Formula & Symmetry & Case & Functional & Remark & Shortest Mg–F bond length, q = +3 [angstrom] & off-center displacement of Mg (charge state +3) [angstrom] \\
\hline
rhombohedral YOF & R-3m & Mg on Y's site & DD-RSH-CAM & this charge state isn't settled & 1.98 & 0.66 \\